[hybrid DFT (HSE06)] BaAlGe (P63/mmc, hexagonal), neutral V_Ge, supercell of 48 atoms: D(E) averaged from about 0.4 eV below to about 0.4 eV above E_F = 0.434 states/eV per atom
[DFT (r2SCAN)] Ba3NbFe2O9 (P-3m1, trigonal) (remark: doubtful: the average over energy may be far from the value at the Fermi level itself, and can even change the other way): D(E) averaged from about 0.4 eV below to about 0.4 eV above E_F = 0.145 states/eV per atom, spin polarisation near the Fermi level = 46.82 %
[rev-vdW-DF2] La5Ir2Sb (Fmmm, orthorhombic), Bi_Sb, 1-in-4 replacement: D(E) averaged from about 0.4 eV below to about 0.4 eV above E_F = 0.878 states/eV per atom
[DFT (PBEsol)] Ag3Zn4Al4 (P-1, triclinic), neutral H_i, supercell of 33 atoms: D(E) averaged from about 0.4 eV below to about 0.4 eV above E_F = 0.291 states/eV per atom
[DFT (r2SCAN)] MgFeSn2O6 (R3, rhombohedral), neutral V_Sn (site 1 of 2), supercell of 40 atoms: D(E) averaged from about 0.4 eV below to about 0.4 eV above E_F = 0.002 states/eV per atom, total spin moment m_s of the cell = 20 Bohr magnetons, maximum site-projected spin moment = 4.038 Bohr magnetons
[HSE12s] Mo5Ru8Co (Cm, monoclinic), W_Mo (next to 8 Mo and 4 Ru), 1-in-15 replacement: D(E) averaged from about 0.4 eV below to about 0.4 eV above E_F = 0.762 states/eV per atom
[hybrid DFT (HSE06)] CaYIr4 (F-43m, cubic), Sr_Y, 1-in-4 replacement: D(E) averaged from about 0.4 eV below to about 0.4 eV above E_F = 0.574 states/eV per atom
[DFT-LDA] CsTcCl6 (R-3m): D(E) averaged from about 0.4 eV below to about 0.4 eV above E_F = 0.891 states/eV per atom
[DFT (r2SCAN)] Y2Pd3RhGe4 (P-4m2, tetragonal): D(E) averaged from about 0.4 eV below to about 0.4 eV above E_F = 0.468 states/eV per atom
[hybrid DFT (HSE06)] Nb2VRh (P42/mmc), Mo substituting for V, 1 in 8: D(E) averaged from about 0.4 eV below to about 0.4 eV above E_F = 0.652 states/eV per atom
[DFT (r2SCAN)] MgRu2Sn2 (P4/mbm, tetragonal), neutral Sn_i, supercell of 30 atoms: D(E) averaged from about 0.4 eV below to about 0.4 eV above E_F = 0.421 states/eV per atom
[hybrid DFT (HSE06)] Mo3Rh5 (Amm2, orthorhombic): D(E) averaged from about 0.4 eV below to about 0.4 eV above E_F = 0.568 states/eV per atom
[HISS] CaRu4Sn6 (I-42m), Al substituting for Sn (site 1 of 2), 1 in 18: D(E) averaged from about 0.4 eV below to about 0.4 eV above E_F = 0.427 states/eV per atom
[DFT (PBEsol)] Ba2AlTe4 (P21/m, monoclinic) (remark: doubtful): D(E) averaged from about 0.4 eV below to about 0.4 eV above E_F = 0.032 states/eV per atom
[DFT (PBEsol)] La2Pt4AuSn3 (P-4m2), neutral Sn vacancy (5-fold site), 30-atom cell: D(E) averaged from about 0.4 eV below to about 0.4 eV above E_F = 0.571 states/eV per atom
[r2SCAN+rVV10] CaLaCo4P4 (P4/mmm), neutral La-on-Co antisite, 40-atom cell: D(E) averaged from about 0.4 eV below to about 0.4 eV above E_F = 0.503 states/eV per atom, spin polarisation near the Fermi level = 9.12 %, total spin moment m_s of the cell = 9.677 Bohr magnetons, maximum site-projected spin moment = 1.052 Bohr magnetons
[GAM] Y2Co4GaGe3 (C222, orthorhombic), Sn_Ge (4-fold site), 1-in-9 replacement: D(E) averaged from about 0.4 eV below to about 0.4 eV above E_F = 0.824 states/eV per atom
[MS-PBEl] L12 VRh3, Fe_V, Fe doping level: 12.5%: D(E) averaged from about 0.4 eV below to about 0.4 eV above E_F = 0.664 states/eV per atom, spin polarisation near the Fermi level = 5.24 %, total spin moment m_s of the cell = 4.714 Bohr magnetons, maximum site-projected spin moment = 3.390 Bohr magnetons
[TM] NiAl6 (R-3): D(E) averaged from about 0.4 eV below to about 0.4 eV above E_F = 0.393 states/eV per atom
[AM05] Ni3Sb (Pm-3n, cubic): D(E) averaged from about 0.4 eV below to about 0.4 eV above E_F = 1.177 states/eV per atom
[BEEF-vdW] YPtAg2 (I4/mmm, tetragonal): D(E) averaged from about 0.4 eV below to about 0.4 eV above E_F = 0.304 states/eV per atom
[HSE03] Ba2SrMg (P4/mmm, tetragonal): D(E) averaged from about 0.4 eV below to about 0.4 eV above E_F = 1.118 states/eV per atom
[r2SCAN+SOC] WMo9Ge4Si2 (P1, triclinic), Al_Si (next to 10 Mo), 1-in-4 replacement: D(E) averaged from about 0.4 eV below to about 0.4 eV above E_F = 0.578 states/eV per atom
[DFT (PBEsol)] EuLaI4 (C2/c), Ti substituting for Eu, 1 in 4 (remark: doubtful): D(E) averaged from about 0.4 eV below to about 0.4 eV above E_F = 0.417 states/eV per atom